Ge(100)-(2×1), with one H on each dimer atom, etch step (*Ge)2GeF2 + H2O(g) → (*Ge)GeF2(OH) + *GeH (H2O breaking the Ge-Ge back bond; once the site has reacted with 1 HF), 1.28 nm² cell by r²SCAN+rVV10 -> Ge-O distance at the transition state (a bond that the reaction forms) 1.89 Å, Ge-H distance at the transition state (a bond that the reaction forms) 1.85 Å, oxygen–hydrogen separation in the transition state for the bond that breaks 1.18 Å, scissile Ge–Ge bond length in the transition-state geometry 3.73 Å, lower bound on the wavenumber of the unstable (imaginary) mode at the TS 567 cm^-1
Si(111):H (1 H per top Si), etch step (*Si)GeCl3 + H2O(g) → *SiH + GeCl3(OH)(g) (H2O breaking the last Ge-Si back bond), 1.15 nm² surface cell by r²SCAN+rVV10 -> Ge-O distance at the transition state (a bond that the reaction forms) 1.91 Å, Si-H distance at the transition state (a bond that the reaction forms) 1.91 Å, oxygen–hydrogen separation in the transition state for the bond that breaks 1.13 Å, germanium–silicon separation in the transition state for the bond that breaks 3.34 Å, lower bound on the wavenumber of the unstable (imaginary) mode at the TS 840 cm^-1
dehydrated amorphous SiO2 with 1.4 free OH groups per nm² and strained, exposed Si atoms, reaction Ge2H6 → GeH2(GeH3)* + H* (opening one of the surface's Si-O bonds), 1.45 nm² supercell by r²SCAN+rVV10 (remark: one patch of a glass that a learned potential made; the slab has a lower form) -> dTS(Ge–O) of the bond formed in the reaction 2.17 Å, dTS(H–Si) of the bond formed in the reaction 1.53 Å, Ge–H separation at the saddle point for the bond that breaks 1.87 Å, O–Si separation at the saddle point for the bond that breaks 1.95 Å, lower bound on the imaginary frequency along the reaction coordinate at the transition state 203 cm^-1, zero-point energy correction to the transition-state energy relative to the separated reactants 0.07 eV